First-principles data

1. Au on W's site in amorphous W64B20N16, mean over sites: PBEsol on r²SCAN geometries (remark: not checked against measurements; a learned potential made the glass; only 2 sites gave a value; sites were chosen for an easy hop of the host's atom) E_b(solute–V_W), neighbouring pair, positive for attraction 0.64 eV, jump barrier into an adjacent tungsten vacancy 0.33 eV, vacancy-hop activation energy relative to W self-diffusion (migration barrier difference minus binding energy) -0.90 eV
2. SiCl3 at Ni-terminated Ni2Si(100) (δ phase, b < a < c axis convention) precovered by 13.4 Si per nm², 1.05 nm² cell: rev-vdW-DF2 (remark: the surface itself rearranges) net Bader charge of the adsorbate -0.28 e, adsorption-induced work function change 0.12 eV, ω_max of the adsorbate (harmonic) 541 cm-1
3. clean (110) surface of InAs, reaction Ga (adatom) + In (top layer) → Ga (top layer) + In (adatom) (incorporation of an adatom), 1.57 nm² cell: r²SCAN+rVV10 Bader charge of the Ga adatom 0.35 e, top-layer Ga Bader charge 0.67 e
4. As1 Ge1 Se1 [Pnna], point defect Bi_Se: DFT-HSE06 (remark: spin-orbit coupling matters here, and is left out; not checked against measurements) (+1/0) charge transition level above the VBM 0.81 eV, (+1/0) charge transition level below the CBM 1.48 eV, (0/-1) charge transition level above the VBM 1.53 eV, (0/-1) charge transition level below the CBM 0.76 eV
5. Te-site-doped 2H-MoTe2 (P63/mmc) with an atomic ratio C/(Te + C) of 2.08% (5.4×10²⁰ cm⁻³), bulk layered crystal, periodic array of neutral dopants, at the undoped r2SCAN+rVV10 lattice, no spin-orbit coupling: TASK on r²SCAN+rVV10 geometries (remark: not checked against measurements; one dopant per cell can't show mixed charge states) host-band free-carrier density normalised to the dopant density 0.00
6. silicon dioxide (SiO2) [P41212], α-cristobalite structure, in tension along [100], other stresses relaxed: DFT-r2SCAN Si-O bond length (most elongated bond of this type) under a tensile strain of 38.1% 1.902 Å, Si-O bond length (most elongated bond of this type) under a tensile strain of 38.8% 1.977 Å, Si-O bond length (most elongated bond of this type) under a tensile strain of 39.4% 2.025 Å, Si-O bond length (most elongated bond of this type) under a tensile strain of 40% 2.068 Å, Si-O bond length (most elongated bond of this type) under a tensile strain of 40.6% 2.107 Å, Si-O bond length (most elongated bond of this type) under a tensile strain of 41.2% 2.150 Å
7. the aqueous cleavage of the Ti-N bond of TiF3-NHTi(OH)3 (a cluster model of the oxidised surface of a nitride of Ti) by HF with H3O⁺, 3 further explicit waters, etchant at 1 mol/L, its parts already together, a path on which the metal first binds the new group: LC-ωPBE-D3(BJ)/SMD//B3LYP-D4 (remark: this method missed its lab check; includes the metal's uptake of water; the metal may hold too few waters; forms with a further bridge, which can be much lower, were left out) ΔG(separated reactants → reactant complex) at 25 °C -91.8 kJ/mol, activation free energy from the separated reactants to the first transition state (Ti–F bond formation) at 25 °C -74.5 kJ/mol, ΔG(INT1) at 25 °C relative to separated reactants (scissile bond intact, incoming non-water ligand coordinated to the metal) -80.2 kJ/mol, relative Gibbs energy ΔG of INT2 (bond uncleaved, incoming non-water group bound to the metal, 25 °C, separated reactants as zero) -131.0 kJ/mol, Gibbs energy of the third activated complex (breaking of the Ti-N bond and transfer of H) minus that of the separated reactants at 25 °C -81.3 kJ/mol, G(product complex) − G(separated reactants) at 25 °C -202.7 kJ/mol
8. amorphous In-Zn-O with In:Zn = 1:1, O atom (bonded to 1 In and 3 Zn; 3.14 Å from the defect) at an O vacancy with one H 2.3 Å away (charge -1; as H on metal; the missing O was bonded to 1 In and 3 Zn; the metals nearest to the vacant site are In at 1.9 Å, Zn at 2.0 Å, Zn at 2.2 Å, Zn at 2.2 Å and In at 3.0 Å): HSE06 on r²SCAN geometries (remark: such values missed their lab check; a learned potential made the glass; it may ionize in a larger cell; metals trap two of the electrons, and in HSE06 such forms are almost never as stable as charge +1) ¹⁷O C_Q -2.09 MHz
9. tantalum hemicarbide (Ta2C) [P-3m1], Pd diffusing by the vacancy mechanism, on Ta's site, paired with a vacancy of Ta: optB86b-vdW on r²SCAN geometries (remark: not checked against measurements) impurity–vacancy binding energy (positive if attractive) 0.76 eV
10. wet-etch step in which aqueous F⁻ breaks the Si-O bond of the SiO2 cluster model Si(OSiH3)F2-OSiH3, 6 further explicit waters, etchant at 1 mol/L, associative path: r²SCAN-D4/SMD//B3LYP-D4 (remark: this method missed its lab check; the change with temperature is unreliable) common logarithm of the transition-state theory (TST) rate per bond per second in 1 molar etchant at 80 °C 7.2
11. Al8 As7 Sb1 [F-43m], point defect Br_Sb, an ordered alloy, in the growth that favours it most, with chemical potentials relative to the elements of -1.67 eV for Br and -0.54 eV for Sb: r²SCAN with HSE06 band edges (remark: not checked against measurements) defect formation energy ΔH_D,q (q = +2, E_F = E_V) -0.28 eV, defect formation energy ΔH_D,q (q = +1, E_F = E_V) 1.15 eV, defect formation energy ΔH_D,q (q = 0, E_F = E_V) 2.45 eV, defect formation energy at mid-gap 1.37 eV
12. aqueous cleavage of the B-O bond of B(OH)2-OPO(OH)2 (a cluster model of borophosphosilicate glass) by H3PO4, 3 further explicit waters, etchant at 1 mol/L, associative path: ωB97M-V/SMD//B3LYP-D4 (remark: this method missed its lab check; a lower path may exist) gas-phase electronic energy component of the Gibbs free energy of activation at 25 °C 1.0 kJ/mol, continuum solvation contribution to ΔG‡ at 25 °C 19.4 kJ/mol, ΔZPVE term in ΔG‡ (25 °C) -0.6 kJ/mol, thermal enthalpy contribution to the Gibbs free energy of activation at 25 °C -0.3 kJ/mol, -TΔS term in the Gibbs free energy barrier at 25 °C 0.2 kJ/mol